RuIr8As23 (Pm) was studied in r2SCAN meta-GGA, where its theoretical density equals 9.04 g/cm3, its energy relative to competing phases equals 106 meV per atom and its cohesive energy Ec equals 4.44 eV atom⁻¹.

Sc3NiC4 (Immm) was studied in r2SCAN meta-GGA, where its theoretical density equals 4.52 g/cm3, its energy relative to competing phases equals -11 meV per atom, its cohesive energy Ec equals 6.43 eV atom⁻¹ and its DOS at the Fermi level equals 0.21 per eV per atom.

Within r²SCAN+U, NaCuO (I4/mmm) is found to have a theoretical density of 3.80 g/cm3 and an energy relative to competing phases of -57 meV per atom.

V5Sn (Cmmm) was studied in DFT (PBEsol), where its theoretical density equals 7.31 g/cm3, its energy relative to competing phases equals 28 meV per atom and its DOS at the Fermi level equals 0.94 per eV per atom.

Within r2SCAN meta-GGA, TaNb2W2 (Cmcm) is found to have a theoretical density of 14.32 g/cm3, an energy relative to competing phases of 23 meV per atom, a cohesive energy Ec of 7.40 eV atom⁻¹ and a DOS at the Fermi level of 0.87 per eV per atom.

Sc3MgRu2 (P4/mmm) was studied in r2SCAN meta-GGA, where its theoretical density equals 5.30 g/cm3, its energy relative to competing phases equals -7 meV per atom, its cohesive energy Ec equals 4.88 eV atom⁻¹ and its DOS at the Fermi level equals 0.60 per eV per atom.

Within r2SCAN meta-GGA, Mn13Ge2 (C2/m) is found to have a theoretical density of 6.68 g/cm3, an energy relative to competing phases of 34 meV per atom, a cohesive energy Ec of 3.37 eV atom⁻¹ and a DOS at the Fermi level of 0.58 per eV per atom.

Within r2SCAN meta-GGA, YZrCo7 (R-3m) is found to have a theoretical density of 7.94 g/cm3, an energy relative to competing phases of 36 meV per atom, a cohesive energy Ec of 4.89 eV atom⁻¹ and a DOS at the Fermi level of 1.11 per eV per atom.